O3 Sr1 V1 (space group I4/mcm) | r²SCAN+U (remark: may be too low, without LO-TO splitting) | highest phonon frequency: 761 cm-1